WC predicts that a Mo(Bi) center (site 1 of 2) in monoclinic BaBiO3 (space group C2/m) (on 1 of 6 sublattice sites) (remark: doubtful: it includes the strain energy of another functional's geometry) has a substitutional energy of -5.46 eV. DFT (r2SCAN) gives a N(Al)^{0} center in Hf2AlN MAX phase (32-atom supercell) an average nearest-neighbor outward relaxation at the defect site of -0.028 Å and a largest atomic shift in the host crystal of 0.223 Å.